First-principles data

With HISS, we obtain for Ca2BiF (space group #14) a calculated E_gap of 1.8 eV.
With r2SCAN, we obtain for CaRhGe3 (space group I4mm) a density of states N(E) averaged over approximately EF ± 0.4 eV of 0.355 states/eV per atom.